Simulation summary

Compound; Case; Functional; Shortest adsorbate-surface Rh-Rh bond length [Å]; Shortest adsorbate-to-substrate C–Rh bond distance [Å]; Shortest adsorbate-to-substrate O–Rh bond distance [Å]; Length of the longest Rh-C bond within the adsorbed species [Å]; Length of the longest C-O bond within the adsorbed species [Å]; Length of the longest Rh-O bond within the adsorbed species [Å]
Rh(hfac)(CO)2 adsorbed on Rh(211) precovered with 10.1 H per nm²; 1.78 nm² cell, hfac: hexafluoroacetylacetonate; rev-vdW-DF2; 2.69; 1.92; 2.22; 2.08; 1.38; 2.25